DFT results

Crystal & Space group & System & Method & all-valley density-of-states mass m_DOS at 300 K [m0] & Effective density of states (300 K) [×10¹⁹ per cm³] & Model-predicted Seebeck coefficient α at a doping level of 1e18 cm⁻³ and T = 300 K [uV/K] & Modeled maximum power factor at 300 K [μW/(cm K²)] & Electronic part of the relative permittivity (εel) & low-frequency dielectric constant ε(0) \\
\hline
ZrO2 & Pca2_1, orthorhombic & conduction-band electrons & PBEsol on HSE06 bands + spin-orbit coupling & 6.4 & 41 & -670 & 8.5 & 4.80 & 26.4 \\